Calculated properties

crystal & symmetry & system & functional & result \\
\hline
rhombohedral Co2CrGaO6 & R3 & (0001) biaxial strain, ε = +0.8% & PBEsol & lattice constant a 4.896 Å; lattice constant c 13.05 Å; density 6.172 g/cm³; mean distance to the nearest neighbour 1.912 Å; shortest distance from Cr to its first shell of neighbours 1.933 Å; longest distance from Cr to its first shell of neighbours 1.966 Å \\
monoclinic ordered Rb0.5Li0.5HBrCl & C2 & ordered C2 structure with 22% unlike-atom pairs & PBEsol & volume 25 Å³ per atom \\
orthorhombic LuVBiO & Pmma & - & r2SCAN+D3(BJ) & net moment 0.0 μB per atom \\
triclinic C8H20Cu2I2N4S4 & P-1 & - & HSE06+D3 & calculated smallest direct gap 3.329 eV \\